Compound, Space group, Functional, Result
Hf2CS2, #164, rev-vdW-DF2, ρ 8.10 g/cm³; energy above the convex hull of competing phases 117 meV/atom; electronic DOS g(EF) 0.21 per eV per atom
VRuIr6, #212, r²SCAN, ρ 19.41 g/cm³; energy above the convex hull of competing phases 103 meV/atom; cohesion energy 6.91 eV/atom; electronic DOS g(EF) 0.80 per eV per atom